VO2 (Pmmn) was studied in a learned potential, which relaxed it where DFT didn't, where its equilibrium volume predicted by a machine-learned interatomic potential equals 10.80 A^3/atom, its formation energy E_f from a purely MLIP-based relaxation equals -2.395 eV atom⁻¹ and its MLIP E_hull (MLIP-relaxed structure) equals 91 meV per atom. Within the learned potential PET-OMATPES, at its own relaxed structure and not DFT's, Mn2MoF7 (P-1) is found to have an equilibrium volume predicted by a machine-learned interatomic potential of 13.11 A^3/atom, a formation energy E_f from a purely MLIP-based relaxation of -2.735 eV atom⁻¹ and a MLIP E_hull (MLIP-relaxed structure) of 58 meV per atom. CeMg8C (P4/nmm) was studied in a learned potential, which relaxed it where DFT didn't, where its equilibrium volume predicted by a machine-learned interatomic potential equals 21.54 A^3/atom, its formation energy E_f from a purely MLIP-based relaxation equals -0.034 eV atom⁻¹ and its MLIP E_hull (MLIP-relaxed structure) equals 48 meV per atom. Within a learned potential, which relaxed it where DFT didn't, MgHfO3 (R-3) is found to have an equilibrium volume predicted by a machine-learned interatomic potential of 11.40 A^3/atom, a formation energy E_f from a purely MLIP-based relaxation of -3.522 eV atom⁻¹ and a MLIP E_hull (MLIP-relaxed structure) of 72 meV per atom. Within a learned potential, which relaxed it where DFT didn't, Mn3CP (I4/mcm) is found to have an equilibrium volume predicted by a machine-learned interatomic potential of 10.51 A^3/atom, a formation energy E_f from a purely MLIP-based relaxation of -0.228 eV atom⁻¹ and a MLIP E_hull (MLIP-relaxed structure) of 111 meV per atom. Within the learned potential PET-OMATPES, at its own relaxed structure and not DFT's, K2Fe3Zn3As6 (Imm2) is found to have an equilibrium volume predicted by a machine-learned interatomic potential of 23.86 A^3/atom, a formation energy E_f from a purely MLIP-based relaxation of -0.229 eV atom⁻¹ and a MLIP E_hull (MLIP-relaxed structure) of 128 meV per atom. Pb2InF7 (C2/m) was studied in the learned potential PET-MAD, at its own relaxed structure and not DFT's, where its equilibrium volume predicted by a machine-learned interatomic potential equals 17.11 A^3/atom, its formation energy E_f from a purely MLIP-based relaxation equals -2.633 eV atom⁻¹ and its MLIP E_hull (MLIP-relaxed structure) equals 70 meV per atom. Within a learned potential, which relaxed it where DFT didn't, Na2MnF5 (P-1) is found to have an equilibrium volume predicted by a machine-learned interatomic potential of 13.38 A^3/atom, a formation energy E_f from a purely MLIP-based relaxation of -2.898 eV atom⁻¹ and a MLIP E_hull (MLIP-relaxed structure) of 34 meV per atom. Within a learned potential, which relaxed it where DFT didn't, MnAuF6 (P2/c) is found to have an equilibrium volume predicted by a machine-learned interatomic potential of 13.21 A^3/atom, a formation energy E_f from a purely MLIP-based relaxation of -1.764 eV atom⁻¹ and a MLIP E_hull (MLIP-relaxed structure) of 70 meV per atom. Within the learned potential PET-OMATPES, at its own relaxed structure and not DFT's, Ba2NiO3 (Cmcm) is found to have an equilibrium volume predicted by a machine-learned interatomic potential of 17.54 A^3/atom, a formation energy E_f from a purely MLIP-based relaxation of -2.232 eV atom⁻¹ and a MLIP E_hull (MLIP-relaxed structure) of 107 meV per atom. Fe2HfN2 (P-3m1) was studied in a learned potential, which relaxed it where DFT didn't, where its equilibrium volume predicted by a machine-learned interatomic potential equals 11.33 A^3/atom, its formation energy E_f from a purely MLIP-based relaxation equals -0.665 eV atom⁻¹ and its MLIP E_hull (MLIP-relaxed structure) equals 187 meV per atom. LuCoSi2 (Cmcm) was studied in a learned potential, which relaxed it where DFT didn't, where its equilibrium volume predicted by a machine-learned interatomic potential equals 14.80 A^3/atom, its formation energy E_f from a purely MLIP-based relaxation equals -0.687 eV atom⁻¹ and its MLIP E_hull (MLIP-relaxed structure) equals 56 meV per atom. NdRh6TlB2 (Fm-3m) was studied in the learned potential PET-OMat, at its own relaxed structure and not DFT's, where its equilibrium volume predicted by a machine-learned interatomic potential equals 14.97 A^3/atom, its formation energy E_f from a purely MLIP-based relaxation equals -0.412 eV atom⁻¹ and its MLIP E_hull (MLIP-relaxed structure) equals 26 meV per atom. Within the learned potential PET-OMATPES, at its own relaxed structure and not DFT's, Rb2Ni2O5 (C2/m) is found to have an equilibrium volume predicted by a machine-learned interatomic potential of 15.23 A^3/atom, a formation energy E_f from a purely MLIP-based relaxation of -1.014 eV atom⁻¹ and a MLIP E_hull (MLIP-relaxed structure) of 225 meV per atom. CuNiSO5 (C2/c) was studied in the learned potential PET-OMATPES, at its own relaxed structure and not DFT's, where its equilibrium volume predicted by a machine-learned interatomic potential equals 10.73 A^3/atom, its formation energy E_f from a purely MLIP-based relaxation equals -1.175 eV atom⁻¹ and its MLIP E_hull (MLIP-relaxed structure) equals 57 meV per atom. Ta5Ni13Te2 (Immm) was studied in a learned potential, which relaxed it where DFT didn't, where its equilibrium volume predicted by a machine-learned interatomic potential equals 14.35 A^3/atom, its formation energy E_f from a purely MLIP-based relaxation equals -0.291 eV atom⁻¹ and its MLIP E_hull (MLIP-relaxed structure) equals 68 meV per atom.